Simulation summary

Compound	Space group	Case	Functional	Remark	Result
Zr2SnSe5Te	Cm	-	DFT-PBEsol	-	N(E) within ~0.4 eV of E$_F$ 0.222 states/eV per atom
Si3C	P3m1	at 3 GPa	DFT-PBEsol	doubtful: the cell's symmetry or starting geometry may have kept it from a lower structure	N(E) within ~0.4 eV of E$_F$ 0.269 states/eV per atom
TaSn$_3$S$_5$Se$_3$	Pm	-	DFT (LDA)	-	N(E) within ~0.4 eV of E$_F$ 0.181 states/eV per atom
Co3RhSi8	Pm-3m	-	HSEsol	-	N(E) within ~0.4 eV of E$_F$ 0.241 states/eV per atom
BaLaZn$_4$	P6/mmm	-	HSE12	-	N(E) within ~0.4 eV of E$_F$ 0.623 states/eV per atom
Ir$_6$Zn$_3$Al$_2$Ga	Immm	-	optB88-vdW	-	N(E) within ~0.4 eV of E$_F$ 0.294 states/eV per atom
CdTlCl	P4/nmm	-	DFT-r2SCAN	-	N(E) within ~0.4 eV of E$_F$ 0.117 states/eV per atom; highest Γ-point phonon frequency of the simulation cell 112.3 cm^-1
Mo$_2$Ru$_2$CoIrSi$_6$	Fmm2	shear strain of +3.6% between the [010] and [001] directions	DFT-PBEsol	-	N(E) within ~0.4 eV of E$_F$ 0.441 states/eV per atom; strain energy 2.130 meV atom⁻¹; shearing stress 1.423 GPa